Formula	Symmetry	Method	Atomic volume [A^3/atom]
Mo2Mn2CrFe	C2/m	PET-OMat-S (machine-learned potential)	12.5
Cs2RhBr5	P4/mmm	GGA-PBEsol	35.7
Ca3PdGa3Sn2	P-62m	PET-MAD-S 1.6 (machine-learned potential)	22.8
Ti5V3C2N2	Cm	r²SCAN	11.9